DFT results

borophosphosilicate glass (Si₂₈B₆P₄O₇₅, B:P:Si = 3:2:14), reaction Si-O + HCl → Si-Cl + H-O of one molecule with one Si-O bond, at one 1.6 Å bond picked for a low product, with the attacked Si bonded to 4 O, and the leaving O to 1 B and 1 Si at an angle of 140° to the bond, in the product by r2SCAN+rVV10 (remark: the glass is a bond-switching model) → distance between the attacked Si and the leaving O 4.87 Å, distance between the attacked Si and the Cl of the molecule 2.02 Å, separation of the migrating hydrogen from the molecule-derived chlorine 3.76 Å, separation between the departing oxygen and the hydrogen being transferred 0.99 Å